Calculated properties

* orthorhombic Ca$_2$SnO$_4$ (Pbam), substitutional Pt on the Sn site, sublattice concentration 1/4: GGA-PBEsol energy of substitution 3.5 eV
* tetragonal FeCo$_4$Ga$_3$ (P4/mmm), substitutional Cu on the Fe site, sublattice concentration 1/4: PET-OMat-S (machine-learned potential) energy of substitution 0.6 eV
* orthorhombic Ag$_2$GeS$_2$Te (Imm2), (010) facet, 17.8 Å thin film: PBEsol+D3(BJ) calculated E$_{gap}$ 0.2 eV
* Ge5Si (C2/m), (100) surface, 11.9 Å film, hydrogen-capped: HSEsol calculated E$_{gap}$ 1.5 eV
* ThPt2B2C (I4/mmm): HSE (remark: doubtful: it includes the strain energy of another functional's geometry) ΔE$_f$ -0.8 eV/atom
* tetragonal Ba$_4$LaO$_5$ (I4), (100) facet, 4.3 Å thin film: SevenNet-l3i5 (machine-learned potential) (remark: doubtful) specific surface energy 0.4 J/m^2
* trigonal HfSnPtS$_6$ (P3m1), substitutional Ge on the Sn site, sublattice concentration 1/4: r2SCANh calculated width of the largest electronic gap close to E$_F$ 1.447 eV, calculated electronic gap between occupied and empty levels 1.447 eV
* EuCuOSe (P4/nmm), (100) surface, 5.9 Å film: BEEF-vdW (remark: doubtful: it includes the strain energy of another functional's geometry) specific surface energy 0.7 J/m^2
* Ru5Rh (Cm), (010) surface, 8.1 Å film: vdW-DF2 DOS near E$_F$ (about ±0.2 eV) 1.538 states/eV per atom
* BaLa2RuO6 (R-3), neutral Ba-on-La antisite, 40-atom cell: HISS (remark: doubtful) calculated width of the largest electronic gap close to E$_F$ 2.299 eV
* cubic CaYAgAl (F$\bar{4}$3m), (110) facet, 5.1 Å thin film: r²SCAN mean nearest-neighbour distance 2.943 Å, film thickness (nucleus to nucleus) 3.518 Å, minimum atomic pair distance r$_{min}$ 2.855 Å
* monoclinic ZrTi$_4$Pt$_3$Si$_8$ (Pm), substitutional Pd on the Pt site (site 2 of 3), sublattice concentration 1/6: r²SCAN DOS near E$_F$ (about ±0.4 eV) 0.486 states/eV per atom
* tetragonal YZrCo$_2$ (P4/mmm), substitutional Hf on the Zr site, sublattice concentration 1/8: HSE (remark: doubtful: it includes the strain energy of another functional's geometry) energy of substitution 0.0 eV
* Mo2Rh2Pt5 (C2/m), (100) surface, 16.5 Å film: GGA-PBEsol specific surface energy 2.5 J/m^2
* CdAs2 (Pna21), (110) surface, 9.9 Å film: r²SCAN ionization potential (IP) 4.7 eV
* BSe, substitutional C on the B site in a sheet, sublattice concentration 1/32: HSE03 ionization potential (IP) 3.3 eV
* monoclinic GaAl$_5$P$_3$Sb$_3$ (Pm), substitutional In on the Al site (site 4 of 5), sublattice concentration 1/20: DD-r2SCANH calculated width of the largest electronic gap close to E$_F$ 1.241 eV, calculated electronic gap between occupied and empty levels 1.241 eV
* Mo2Se3Te (P2/m), sheet, 3 layers: rev-vdW-DF2 (remark: doubtful) ionization potential (IP) 5.3 eV
* cubic HfS$_2$ (Fd$\bar{3}$m), neutral O interstitial, 24-site supercell, μ_S at the S-rich limit: HSE (remark: doubtful: it includes the strain energy of another functional's geometry) defect formation enthalpy ΔH$_f$ -0.7 eV
* NpOSe (P4/nmm), (100) surface, 9.5 Å film: SOGGA largest single-site spin moment (m$_{max}$) 3.367 Bohr magnetons
* monoclinic B$_3$PAsSb (Cm): MS1 (remark: doubtful: it includes the strain energy of another functional's geometry) ΔE$_f$ 0.0 eV/atom
* orthorhombic Cs$_2$TiP$_2$ (Ibam), neutral H interstitial, 30-atom simulation cell, with respect to the elemental phases: GGA-PBEsol defect formation enthalpy ΔH$_f$ 0.3 eV
* orthorhombic Mo$_3$WPt$_4$ (Fmm2): vdW-DF2 ΔE$_f$ -0.2 eV/atom
* monoclinic LaRh$_2$NiB (P2/m), substitutional Fe on the Ni site, sublattice concentration 1/6: SOGGA DOS near E$_F$ (about ±0.4 eV) 0.287 states/eV per atom, spin polarization P close to the Fermi level -38.42 %, net spin magnetic moment per cell 1.171 Bohr magnetons, largest single-site spin moment (m$_{max}$) 1.458 Bohr magnetons
* Ta2ReS5Se (Cm), neutral S interstitial, 36-atom cell, from the pure elements: SCAN (remark: doubtful: it includes the strain energy of another functional's geometry) defect formation enthalpy ΔH$_f$ 2.3 eV
* cubic Mn$_3$Ge (Pm$\bar{3}$m), substitutional Au on the Ge site, sublattice concentration 1/8: r²SCAN DOS near E$_F$ (about ±0.4 eV) 0.769 states/eV per atom, spin polarization P close to the Fermi level -40.70 %, net spin magnetic moment per cell 78.99 Bohr magnetons, largest single-site spin moment (m$_{max}$) 3.489 Bohr magnetons
* orthorhombic Sc$_5$SbSe$_4$ (Immm): r2SCAN+SOC DOS near E$_F$ (about ±0.2 eV) 0.561 states/eV per atom
* monoclinic Nb$_6$C$_5$, substitutional Ta on the Nb site (site 1 of 2), sublattice concentration 1/18: r²SCAN unit-cell parameter a 5.489 Å, cell parameter along the b axis 9.489 Å, lattice parameter c 5.478 Å, mean distance between the dopant and its 5 nearest neighbours 2.196 Å, volume change per atom -0.102 %
* orthorhombic MgCd$_2$Te$_3$ (Cmc2$_1$), (110) facet, 9.0 Å thin film: HSE mean nearest-neighbour distance 2.759 Å, film thickness (nucleus to nucleus) 8.487 Å, minimum atomic pair distance r$_{min}$ 2.719 Å
* orthorhombic ZnTiO$_3$ (Cmc2$_1$): rigid-ion Morse (force field) (remark: doubtful: it relaxed to a cell whose proportions differ from the given one's by over 8%) G$_{VRH}$ 86.03 GPa, Young's modulus (Voigt–Reuss–Hill average) 222.6 GPa, Voigt-Reuss-Hill Poisson ratio ν$_{VRH}$ 0.294, longitudinal acoustic velocity (polycrystalline average) 7.528 km s⁻¹, polycrystalline shear wave velocity 4.067 km s⁻¹, Θ$_D$ (elastic) 621.2 K
* tetragonal SrZn$_3$Ga (I4mm), substitutional Ge on the Ga site, sublattice concentration 1/5: GAM energy of substitution 0.0 eV
* Mn6Co5Ga (Cmmm), (010) surface, 18.1 Å film: r²SCAN DOS near E$_F$ (about ±0.2 eV) 0.554 states/eV per atom, spin polarization P close to the Fermi level -3.40 %, largest single-site spin moment (m$_{max}$) 3.844 Bohr magnetons